DFT results

1. α-cristobalite SiO2(101) with 4.9 single silanols per nm², band of the bend of CH bonded to two C (mixed with the C-C stretch of CH bonded to two C; the highest in wavenumber of 8 such; one mode per cell) at the reacting site after the step O-H* + SiPh(OMe)3 → O-SiPh(OMe)2* + MeOH, 1.6 nm² cell: rev-vdW-DF2 (remark: not checked against measurements; the product may have lower forms) infrared band strength per cell for out-of-plane polarisation 6.4 km/mol
2. (10-10) surface of AlN with one OH group bonded to each outermost aluminum and one hydrogen atom to each outermost nitrogen, band of the Si-O stretch of O bonded to Al and Si (mixed with the Al-O stretch of O bonded to Al and Si; one mode per cell) at the reacting site after the step O-H* + SiMe3(NMe2) → O-SiMe3* + HNMe2, 0.9 nm² cell: r2SCAN+rVV10 (remark: not checked against measurements; the product may have lower forms) infrared band strength per cell for out-of-plane polarisation 240 km/mol
3. pristine Ge(001)(2×1), band of the wag of BH2 bonded to two Ge (one mode per cell) at the reacting site after the step BH3(g) → BH2* + H* (at the two atoms of one dimer (bare Ge and bare Ge)), 2.6 nm² cell: rev-vdW-DF2 (remark: not checked against measurements; other bonds also changed, which the equation doesn't show; the product may have lower forms) infrared band strength per cell for out-of-plane polarisation 0.4 km/mol
4. bare Ru(0001), band of the symmetric C-H stretch of CH2 bonded to N and Ru (mixed with the symmetric C-H stretch of CH3 bonded to N; one mode per cell) at the reacting site after the step NMe2* → MeN=CH2* + H* (earlier: NMe2 is adsorbed alone), 1.0 nm² cell: r2SCAN+rVV10 (remark: not checked against measurements; the product may have lower forms) infrared band strength per cell for out-of-plane polarisation 12 km/mol
5. bare Ir(111), band of the skeletal bend at N bonded to two C and two Ir (mixed with the rock of CH3 bonded to N; the highest in wavenumber of 3 such; one mode per cell) at the reacting site before the step NMe2* + H* → HNMe2 (earlier: HNMe2 dissociates at a bond to H), 1.0 nm² cell: r2SCAN+rVV10 (remark: not checked against measurements) infrared band strength per cell for out-of-plane polarisation 0.0 km/mol
6. amine-functionalized monoclinic HfO2(001) (3.8 bridging NH2 per nm², 3.8 bridging OH per nm²), band of the wag of NH2 bonded to two Hf (mixed with the twist of NH2 bonded to two Hf; 3 modes per cell) at the reacting site before the step N-H* + HfCl4 → N-HfCl3* + HCl, 1.1 nm² cell: PBEsol (remark: not checked against measurements; rough, from few k-points) IR intensity per cell summed over both in-plane directions 780 km/mol
7. a-InGaZnO4 with 6.9 surface OH sites per nm², band of the antisymmetric C-H stretch of CH3 bonded to C (4 modes per cell) at the reacting site before the step O-H* + O-SiH2(NEt2)* → (O)2SiH2* + HNEt2 (earlier: SiH2(NEt2)2 binds at O-H and loses NEt2 as HNEt2), 1.2 nm² cell: rev-vdW-DF2 (remark: not checked against measurements; one small patch, and a learned potential made the glass) infrared band strength per cell for out-of-plane polarisation 37 km/mol
8. Si0.5Ge0.5(100) with OH on the Si atom and H on the Ge atom of every dimer, alternating sides along the row, band of the O-H stretch of OH bonded to Si (3 modes per cell) at the reacting site before the step O-H* + MoO2Cl2 → O-MoO2Cl* + HCl, 1.2 nm² cell: r2SCAN+rVV10 (remark: not checked against measurements; one random arrangement of the alloy) infrared band strength per cell for out-of-plane polarisation 47 km/mol
9. β-Si3N4(0001) functionalized with NH2 at 6.0/nm² and NH at 6.0/nm², band of the N-H stretch of weakly hydrogen-bonded NH bonded to two Si (2 modes per cell) at the reacting site before the step Ru(dmbd)(CO)3 → Ru(dmbd)(CO)2* + CO (dmbd = 2,3-dimethylbutadiene), 1.5 nm² cell: PBEsol (remark: not checked against measurements; rough, from few k-points) IR intensity per cell summed over both in-plane directions 870 km/mol
10. bare Mo(110) surface, band of the rock of CH3 bonded to C (mixed with the wag of CH2 bonded to C and three Mo; C-C stretch of CH3 bonded to C; the higher in wavenumber of 2 such; one mode per cell) at the reacting site before the step Et* + H* → C2H6 (earlier: C2H6 dissociates at a bond to H), 1.1 nm² cell: rev-vdW-DF2 (remark: not checked against measurements) infrared band strength per cell for out-of-plane polarisation 0.0 km/mol
11. bare Au(111) surface, band of the antisymmetric C-H stretch of CH3 bonded to Si (6 modes per cell) at the reacting site after the step SiMe3(NMe2) → SiMe3* + NMe2*, 1.2 nm² cell: rev-vdW-DF2 (remark: not checked against measurements; the real surface's full reconstruction is left out; the product may have lower forms) infrared band strength per cell for out-of-plane polarisation 12 km/mol
12. hydroxylated α-Al2O3(0001), with 15.3 bridging OH per nm², band of the twist of CH2 bonded to two C (one mode per cell) at the reacting site after the step O-H* + Si(nPr)Cl3 → O-Si(nPr)Cl2* + HCl, 1.4 nm² cell: rev-vdW-DF2 (remark: not checked against measurements; the product may have lower forms) infrared band strength per cell for out-of-plane polarisation 0.0 km/mol
13. bare C-type (bixbyite) In2O3(111), band of the Hf-Cl stretch of Cl bonded to Hf (mixed with the In-O stretch of O bonded to Hf and two In; the higher in wavenumber of 2 such; one mode per cell) at the reacting site after the step HfCl4 → HfCl3* + Cl*, 1.8 nm² cell: r2SCAN+rVV10 (remark: not checked against measurements; the product may have lower forms) infrared band strength per cell for out-of-plane polarisation 7.2 km/mol
14. slab of Si(001) with an otherwise unterminated 2×1 surface, band of the symmetric Ge-Si stretch of SiH2 bonded to two Ge (one mode per cell) at the reacting site before the step SiH2* → SiH* + H* (bridging neighbouring atoms of two dimers in one row (Ge and Ge)), 2.4 nm² cell: r2SCAN+rVV10 (remark: not checked against measurements; less sure, as it couples to atoms that were held) infrared band strength per cell for out-of-plane polarisation 0.3 km/mol
15. 4H-SiC(0001) slab with one OH adsorbed on every first-layer Si atom, band of the Si-O stretch of OH bonded to Hf and Si (2 modes per cell) at the reacting site after the step O-H* + HfCl4 → O-HfCl3* + HCl, 1.0 nm² cell: rev-vdW-DF2 (remark: not checked against measurements; an idealized termination; the product may have lower forms) infrared band strength per cell for out-of-plane polarisation 23 km/mol
16. bare Al(111) surface, band of the rock of CH3 bonded to Si (the 3rd highest in wavenumber of 3 such; one mode per cell) at the reacting site before the step SiMe3* → SiMe2* + Me* (earlier: SiMe3(NMe2) dissociates at its bond to NMe2), 1.1 nm² cell: PBEsol (remark: not checked against measurements) infrared band strength per cell for out-of-plane polarisation 0.0 km/mol
17. (2×1)-O on W(110), 0.5 ML, threefold hollow adsorption, band of the antisymmetric C-H stretch of CH3 bonded to Si (6 modes per cell) at the reacting site after the step SiMe3(NMe2) → SiMe3* + NMe2*, 1.1 nm² cell: rev-vdW-DF2 (remark: not checked against measurements; the product may have lower forms) infrared band strength per cell for out-of-plane polarisation 12 km/mol
18. GaAs(110), with one OH on each top Ga and one H on each top As, band of the torsion of OH bonded to Ga (mixed with the skeletal bend at Mo bonded to Cl and three O; the 3rd highest in wavenumber of 3 such; one mode per cell) at the reacting site after the step O-H* + MoO2Cl2 → O-MoO2Cl* + HCl, 1.4 nm² cell: r2SCAN+rVV10 (remark: not checked against measurements; the product may have lower forms; less sure, as it couples to atoms that were held) infrared band strength per cell for out-of-plane polarisation 0.3 km/mol
19. hydroxylated monoclinic ZrO2(001), with 7.5 bridging OH per nm², band of the symmetric Si-C stretch of CH3 bonded to Si (one mode per cell) at the reacting site after the step O-H* + SiMe3(NMe2) → O-SiMe3* + HNMe2, 1.1 nm² cell: r2SCAN+rVV10 (remark: not checked against measurements; the product may have lower forms) infrared band strength per cell for out-of-plane polarisation 0.5 km/mol